Computed values

Task: estimate the HSE06 on r2SCAN geometries result for an In atom (with a share of the trapped electrons; neighbours O at 2.14, 2.17, 2.18 and 2.23 Å; nearest metal In at 2.70 Å; 1.75 Å from the defect) at an O vacancy (charge 0; the missing O was bonded to 2 In and 1 Zn; nearest metals In at 1.8 Å, In at 1.8 Å, Zn at 2.9 Å, Zn at 3.4 Å and Ga at 3.6 Å) in amorphous InGaZnO4 (remark: such values missed their lab check, which had only other elements; a learned potential made the glass).
Answer: ¹¹⁵In C_Q -168 MHz and ηQ 0.49